compound & symmetry & theory & remark & mixing energy relative to Zr$_{3}$GeO$_{8}$ and Sn$_{3}$GeO$_{8}$ in the I$\bar{4}$2m structure [meV per atom] \\
\hline
Sn$_{2}$ZrGeO$_{8}$ & I$\bar{4}$ & revPBE & doubtful: the cell and its end members may not have kept one structure & 5.544 \\
SnZr$_{2}$GeO$_{8}$ & I$\bar{4}$2m & DFT-PBEsol & doubtful: the cell and its end members may not have kept one structure & 19.78 \\